{"compound": "amorphous phase of Si2N2O", "system": "reaction Si-O + H2O → Si-OH + H-O of one molecule with one Si-O bond, mean value for 3 representative bonds", "method": "r2SCAN+rVV10", "remark": "this method missed its lab check on reaction energies; a learned potential made the glass; at some sites the attacked bond doesn't fully break", "E(product) − E(empty glass) − E(free molecule) [eV]": 1.33}
{"compound": "the aqueous equilibrium [Ce(H2O)8]³⁺ + NH2OH ⇌ [Ce(NH2OH)(H2O)7]³⁺ + H2O", "system": "ligand, in any protonation state: hydroxylamine", "method": "LC-ωPBE-D3(BJ)/SMD//B3LYP-D4 with no outer waters", "remark": "the same calculation in ωB97M-V/SMD missed its lab check; the method's mean absolute error on like measurements is 8.8 log units", "log K for binding at 25 °C": 0.6}
{"compound": "a-SiO2 (4.1 OH/nm²)", "system": "surface O atom (bonded to Si, and to Si of the adsorbate; 0.4 Å below the adsorbate-free surface's top heavy atom) beside the adsorbed product of the step O-SiMe2(NMe2)* + H2O → O-SiMe2(OH)* + HNMe2 (earlier: SiMe2(NMe2)2 binds at O-H and loses NMe2 as HNMe2), surface concentration Γ = 0.69 nm⁻²", "method": "r2SCAN ΔSCF on r2SCAN+rVV10 geometries", "remark": "its lab check passed, but had no case like this; one small patch, and a learned potential made the glass; the surface is metastable, as it has a lower form; the product may have lower forms", "oxygen 1s ionisation energy referred to the adsorbate-free surface's vacuum level after calibration against a single measured line [eV]": 537.80, "O 1s binding energy shift relative to the substrate peak [eV]": -0.40, "initial-state contribution to the O 1s core-level shift relative to the substrate peak [eV]": -0.47, "O 1s XPS shift due to final-state effects, measured from the substrate's own peak [eV]": 0.07}
{"compound": "[Se(OH)3]+ in water", "system": "trigonal pyramid, spin singlet", "method": "ωB97M-V/SMD//B3LYP-D4 with no outer waters", "intrinsic atomic orbital partial charge on selenium [e]": 1.90, "mean IAO partial charge on the OH ligands [e]": -0.30, "IAO charge on the most positive H [e]": 0.450}